## 8H-silicon carbide (P6$_3$mc, No. 186)
GGA-PBEsol results
m$_h$* (harmonic average over directions): 0.621 mₑ
measured: SiC (4H, P63mc): hole mass = 1 m_e (300 K)

## nickel dioxide (NiO$_2$) (Cmcm, No. 63)
r2SCAN+rVV10 results
volume per atom: 8.8 Å^3/atom